First-principles data

Crystal & Symmetry & System & Theory & Remark & Result \\
\hline
InGaZnO$_{4}$ (amorphous, low density, 5.53 g/cm³) & - & O atom (bonded to 1 In and 3 Zn; 3.09 Å from the defect) at an O vacancy holding two H (charge 0; as two H on metals; the missing O was bonded to 1 Ga and 2 Zn; nearest metals Zn at 1.7 Å, Ga at 2.2 Å, Zn at 2.6 Å, Zn at 3.3 Å and Ga at 3.7 Å) & LAK on r2SCAN geometries & such values missed their lab check; a learned potential made the glass; includes a lasting rearrangement of the glass & quadrupole coupling C_Q of ¹⁷O 1.96 MHz \\
hexagonal Ti$_{2}$AlN & #194 & one H atom captured by the N monovacancy & PBEsol on rescaled r2SCAN geometries & not checked against measurements & log10 of the vacancies per host atom needed to trap half of the H (100 °C) -14.1; log10 of the vacancies per host atom needed to trap half of the H (400 °C) -7.9; log10 of the vacancies per host atom needed to trap half of the H (800 °C) -5.0 \\
hydroxylated m-HfO$_{2}$($\bar{1}$11) with 2.3 terminal and 2.3 bridging OH groups per nm² & - & band of the Mo-Cl stretch of Cl bonded to Mo (mixed with the skeletal bend at Hf bonded to seven O; 2 modes per cell) at the reacting site after the step O-H* + MoO2Cl2 → O-MoO2Cl* + HCl, slab model with a cell area of 1.3 nm² & DFT-PBEsol & such values missed their lab check in r2SCAN+rVV10; the product may have lower forms; less sure, as it couples to atoms that were held & harmonic wavenumber (intensity-weighted mean) 414 cm-1 \\
SO2 adsorbed on bare Mo(110) & - & coverage 0.89 per nm², reacted: split into 2 × O (on Mo) and S (on Mo), 2 S-O bonds opened & r2SCAN+rVV10 & this method missed its lab check; other products may be lower & reactive adsorption energy from the gas (negative if exothermic) -9.20 eV \\
Kr + I system (two neutral atoms in free space) & - & lowest electronic state found, unrestricted calculation & scalar-relativistic r2SCAN & - & net number of unpaired spins (0.3 Å apart) 3; net number of unpaired spins (0.35 Å apart) 1; net number of unpaired spins (0.4 Å apart) 1; net number of unpaired spins (0.45 Å apart) 3; net number of unpaired spins (0.5 Å apart) 7; net number of unpaired spins (0.6 Å apart) 3 \\
clean Cu(111) & - & Cl atom (bonded to Al, and to Cu of the surface; one of 2 alike) of intact adsorbed AlCl3, areal coverage of 1.14 per square nanometer & PBEsol ΔSCF on r2SCAN+rVV10 geometries & not checked against measurements & core-level Cl 2p3/2 binding-energy shift (relative to Cl bonded to Al in gaseous AlCl3, after adding the adsorbate-free surface's work function) -2.98 eV \\
interstitial C near the interface of SiO2 on the polar faces of 4H-SiC & - & 3.3 Å into the amorphous SiO2 from interface 1, the Si face, (0001), of 4H-SiC against SiO2, bonded to 1 O + 1 Si at charge +2, bonded to 1 O + 2 Si at charge -2 & TASK & one site in one model; one charge is only metastable; includes a wider rearrangement of the stack; the same calculation in HSE06 missed its lab check & transition level above valence band of 4H-SiC (+2/+1) -0.31 eV; transition level above valence band of 4H-SiC (-1/-2) 3.82 eV \\
Al(N(CH$_{3}$)$_{2}$)2 + CoCl$_{2}$ → Al(N(CH$_{3}$)$_{2}$)2Cl + CoCl (all species adsorbed, CoAl(110), Al/Co termination) & - & - & rev-vdW-DF2 & - & Co-Cl distance in the transition state (breaking bond) 2.65 Å; Al-Cl distance in the transition state (forming bond) 2.43 Å; magnitude of the transition state's imaginary frequency (rigid slab) 21 cm-1; net Bader charge on the adsorbate in the transition state -1.00 e; zero-point correction to the forward barrier -0.02 eV \\
amorphous In-Ga-Zn oxide (In:Ga:Zn = 1:4:1) & - & O atom (bonded to 3 Ga; to 1 In and 3 Ga without the defect; 3.04 Å from the defect) at interstitial H (charge +1; as a hydroxyl; nearest metals Ga at 2.4 Å, Ga at 2.6 Å, In at 2.6 Å, Ga at 2.8 Å and Ga at 2.9 Å) & DFT-r2SCAN & not checked against measurements; a learned potential made the glass; includes a lasting rearrangement of the glass; without the cell's charged background, about 0.2 eV higher per unit of positive charge; with the core hole its sign may differ & initial-state O 1s binding-energy shift (relative to its element's mean in the defect-free film) 0.55 eV; initial-state O 1s binding-energy shift (relative to the same atom without the defect) 0.44 eV \\
Ni(CH3N(CH3)CH2CHN(CH3)CH3)Cl2 adsorbed on Ni-terminated δ-Ni2Si(100) (axes b < a < c) & - & - & RPBE//rev-vdW-DF2 & the same calculation in rev-vdW-DF2 missed its lab check; some starts fell apart, so it may be short-lived & formation energy (against Ni(s), CH4(g), NH3(g), HCl(g) and H2(g)) 5.91 eV \\
host O atom near the interface of a-Al$_{2}$O$_{3}$ on a-InGaZnO$_{4}$ & - & 0.7 Å into the amorphous InGaZnO4 from interface 2, total charge +1, reaction: O-H → H on another O, sought towards the channel's middle & HISS & one path at one site in one model; not checked against measurements & forward barrier 0.32 eV \\
one Mo atom on free-standing monolayer 1H-WSe2 with two neighbouring Se vacancies in the upper face & - & - & RPBE on r2SCAN+rVV10 geometries & the same calculation in r2SCAN+rVV10 missed its lab check; the top is a crossing of two electronic states & energy relative to the free atom (at the transition state for passing through) -0.27 eV; energy relative to an adatom on the pristine sheet (at the transition state for passing through) -0.02 eV \\
amorphous In-Ga-Zn-O (In:Ga:Zn = 4:1:1) & - & O atom (neighbours Ga at 2.05 Å (which has 5 O), In at 2.11 Å (5 O), In at 2.24 Å (6 O), In at 2.29 Å (6 O)), no defects, quench #1 & DFT-r2SCAN & not checked against measurements; a learned potential made the glass & initial-state O 1s binding-energy shift (relative to its element's mean in the defect-free film) 0.21 eV \\
HexSH adsorbed on bare β-Mo2N(001) & - & not dissociated, surface concentration 0.69E14 cm-2 & r2SCAN+rVV10 & the surface is metastable, as it has a lower form; at best metastable, as a reacted form is lower in r2SCAN+rVV10 & shortest bond from adsorbate S to surface Mo 2.53 Å; largest change in S-C bond length on adsorption 0.018 Å; largest change in C-H bond length on adsorption 0.017 Å; largest change in C-C bond length on adsorption -0.010 Å \\
La2Ir3Ge5 & Ibam & r2SCAN structure, axes c < a < b & DFT-HSE06 & - & product ρλ of resistivity and mean free path (constant mean free path, along a) 37.7 ×10⁻¹⁶ Ω m²; product ρλ of resistivity and mean free path (constant mean free path, along b) 31.9 ×10⁻¹⁶ Ω m²; product ρλ of resistivity and mean free path (constant mean free path, along c) 31.6 ×10⁻¹⁶ Ω m²; product ρλ of resistivity and mean free path (constant mean free path, from the conductivity's mean over directions) 33.5 ×10⁻¹⁶ Ω m² \\
dried amorphous SiO2, with strained, exposed Si and 1.4 free OH per nm² & - & surface Si atom (bonded to 4 O, and to O of the adsorbate; 0.8 Å below the adsorbate-free surface's top heavy atom) beside intact adsorbed Hf(MeCp)2Me(OMe), coverage 0.69 per nm² & r2SCAN ΔSCF on r2SCAN+rVV10 geometries & its lab check passed, but had no case like this; one small patch, and a learned potential made the glass; the surface is metastable, as it has a lower form & core-level Si 2p3/2 binding energy (from the vacuum level of the adsorbate-free surface, calibrated to one measured line) 108.88 eV; core-level Si 2p3/2 binding-energy shift (relative to the substrate's own line) 0.07 eV; initial-state part of the Si 2p3/2 shift (relative to the substrate's own line) 0.40 eV; final-state (screening) part of the Si 2p3/2 shift (relative to the substrate's own line) -0.33 eV \\
A-lanthanum sesquioxide & - & Cu in an interstitial position & DFT-HSE06 & a lower state may be missing; less sure for a partly filled d or f shell; r2SCAN misplaces the host's 4f levels; the host's gap may be too narrow; this method missed its lab check & transition level above valence band (+3/+2) 0.85 eV; transition level below conduction band (+3/+2) 4.42 eV; transition level above valence band (+2/+1) 1.33 eV; transition level below conduction band (+2/+1) 3.94 eV; transition level above valence band (+1/-1) 4.14 eV; transition level below conduction band (+1/-1) 1.14 eV \\
cubic scandium trialuminide (Al$_{3}$Sc) & #221 & γ-line for a rigid shift of 1/2[1$\bar{1}$0] on the (111) plane, glide-plane interlayer distance 2.43 Å, stretched 3% perpendicular to the slip plane, enthalpy at that constant normal stress & DFT-r2SCAN & - & slip vector length 2.890 Å \\
bare C54 TiSi$_{2}$(001) surface & - & tricarbonyl(trimethylenemethane)ruthenium adsorbed on a full inhibitor layer of butylphosphonic acid (bound by BuPO3H2 → PC4H10O3* + H*; 3.8 per nm²), 1.57 nm² supercell, gas pressure 10 Pa & transition-state theory on optB88-vdW//r2SCAN+rVV10 & not checked against measurements; the slab has a lower form; with estimated vibrations & log10 of the equilibrium fractional coverage by the intact molecule, ignoring reactions (250 °C) -5.4 \\
β-trisilicon tetranitride & - & P-H pair (P$_\text{Si}$–H$_\text{i}$), μ$_{tot}$(q = +2) = 0 μB, μ$_{tot}$(q = +1) = 1 μB, q = +1 in a metastable atomic configuration & DD-r2SCAN & one charge is never the lowest (negative U); the pair isn't bound at some charges; such barriers missed their lab check, and real ones can be far lower & Marcus capture barrier (electron capture at charge +2) 0.06 eV; classical capture barrier from the configuration-coordinate curves (hole capture at charge +1) 1.11 eV; Marcus capture barrier (hole capture at charge +1) 1.52 eV \\
surface step Ru(C$_{2}$H$_{5}$)* + O* → Ru(CH$_{3}$CH)* + OH* on the (0001) face of ruthenium & - & - & RPBE//rev-vdW-DF2 & this method puts whole depositions too far uphill & reaction energy (each species adsorbed separately) 0.82 eV \\
otherwise H-passivated Si(110) surface & - & reaction Ge2H6(g) → Ge2H5* + H* (dissociative adsorption) at two bonded surface atoms (bare Si and bare Si), 1.25 nm² simulation cell & HSE06-D3(BJ)//r2SCAN+rVV10 & not checked against measurements & adsorption energy before reaction (negative if bound) -0.69 eV; reaction energy (from the separated reactants to the product, at the best site found) -2.78 eV \\
polar orthorhombic (Pca21) ZrO2 with Ba on 3.12% of the cation sites and compensating vacancies on 1.56% of the O sites & - & (111) film at 0% biaxial strain, one quasi-random Zr31BaO63 cell, uniform polarization reversal through the tetragonal structure & HSE06 on r2SCAN+rVV10 geometries & not checked against measurements; the reversed state isn't stable & barrier to reach the tetragonal phase 33.9 meV per formula unit \\
organosilicate glass (SiCOH) with 25% of the bridging O atoms replaced by CH$_{2}$ (Si$_{32}$C$_{16}$O$_{48}$H$_{32}$ supercell) & - & reaction Si-O + H2 → Si-H + H-O of one molecule with one Si-O bond, representative scissile bond of 1.63 Å, attacked Si center 4-fold coordinated by O, departing O 2-fold by Si with a bond angle of 128° & rev-vdW-DF2 on r2SCAN+rVV10 geometries & not checked against measurements; the glass is a bond-switching model & energy of the molecule beside the bond before it reacts (relative to the free gas and the empty glass) -0.12 eV \\